* fluorite-type PtSn2 (Fm-3m), Ta-on-Pt substitution, 1 of 8 replaced: PBEsol DOS within ~0.4 eV of EF 0.441 states/eV per atom
* Hf5Nb3CN7 (Pm), neutral Nb vacancy (site 3 of 3), 32-atom cell: HSE06 DOS within ~0.4 eV of EF 0.229 states/eV per atom
* Ta7VC8 (P-1), neutral C vacancy (site 3 of 4), 32-atom cell: HSE06 DOS within ~0.4 eV of EF 0.292 states/eV per atom
* C15 Al2La, neutral N interstitial, calculated in a cell of 24 atoms: r²SCAN DOS within ~0.4 eV of EF 0.517 states/eV per atom
* orthorhombic AuCa5Si2 (Fmmm), Ga-on-Si substitution, 1 of 8 replaced: r²SCAN DOS within ~0.4 eV of EF 0.571 states/eV per atom
* Hf3Co2PtGe3 (Amm2): r²SCAN DOS within ~0.4 eV of EF 0.595 states/eV per atom
* Ta3NbCo8 (P3m1), Fe substituting for Co (site 3 of 4), 1 in 24: PBEsol DOS within ~0.4 eV of EF 1.391 states/eV per atom, spin polarisation in the vicinity of the Fermi level -4.01 %, maximum local spin moment 1.291 Bohr magnetons
* PdAl (P213), Zr substituting for Pd, 1 in 16: HSE06 DOS within ~0.4 eV of EF 0.201 states/eV per atom